DFT results

| compound | space group | system | functional | remark | energy relative to the R3m structure [meV/atom] |
|---|---|---|---|---|---|
| CuAsSe2 | I-42d | - | GGA-PBE | doubtful: it includes the strain energy of another functional's geometry | 27.84 |
| 2H-carborundum | P6₃mc, no. 186 | started as wurtzite | vdW-DF-cx | doubtful: it includes the strain energy of another functional's geometry | 5.18 |
| 4Hc-tantalum(IV) selenide | - | - | PET-MAD-S 1.6 (machine-learned potential) | doubtful: it includes the strain energy of another functional's geometry | -1.34 |
| strontium titanium oxide | Amm2, no. 38 | - | GGA-PBEsol | - | 0.02 |
| MgCdTe₂ | P4̄m2, no. 115 | - | r2SCAN+D3(BJ) | - | 0.34 |
| SiSn | F4̄3m, no. 216 | - | GFN1-xTB (tight binding) | - | -4.47 |
| tetragonal perovskite barium titanium oxide | - | - | MACE-MPA-0 (machine-learned potential) | - | 3.64 |
| zinc-blende ZnS | F4̄3m, no. 216 | - | PBE+D3(BJ) | - | -1.65 |
| LiSbS₂ | C2/c, no. 15 | - | GGA-PBEsol | - | -165.0 |
| AgInTe2 | P4/mmm | - | r²SCAN | doubtful: it includes the strain energy of another functional's geometry | 81.47 |
| GeSb2S4 | I-4m2 | - | PET-MAD-S 1.6 (machine-learned potential) | doubtful: it includes the strain energy of another functional's geometry | 55.27 |
| SiGe | P6₃/mmc, no. 194 | - | SCAN | doubtful: it includes the strain energy of another functional's geometry | 426.3 |